Computed values

| formula | symmetry | case | theory | remark | result |
|---|---|---|---|---|---|
| Si0.5Ge0.5(100)-(2×1), with one H on each dimer atom | - | etch step (*Ge)(*GeH)(*Si)Si(OH) + H2O(g) + H2O(g) → (*GeH)(*Si)Si(OH)2 + *GeH + H2O(g) (H2O breaking the Si-Ge back bond, with a second H2O as the proton's relay), at the Si that starts bonded to O at 1.66, Si at 2.36, Ge at 2.40 and Ge at 2.47 Å, whose 2.40 Å bond breaks, 1.22 nm² cell | RPBE//r2SCAN+rVV10 | not checked against measurements; one random arrangement of the alloy | pre-reaction coadsorption energy of the two molecules (negative values indicate binding) -0.21 eV; energy of the separated products relative to the separated reactants 0.36 eV; ΔEr for the most favorable site identified (isolated reactants → isolated products) 0.33 eV; E(adsorbed products) − E(separated reactants) 0.39 eV; E_des of the gaseous product -0.03 eV |
| disilicon dinitride oxide (Si2N2O) | Cmc21 | Fe-for-Si substitution, charge 0, spin 2, about C1 symmetry, nucleus: N with 2 Si at 1.70 Å and 1 Fe at 1.88 Å, 1.88 Å from the atom with the most spin | r2SCAN on HSE06 geometries | in a test radical the isotropic part was over 25% off the all-electron value | ¹⁴N isotropic hyperfine coupling constant 9.74 MHz; dipolar hyperfine coupling T of ¹⁴N (A∥ = A_iso + 2T) -1.28 MHz |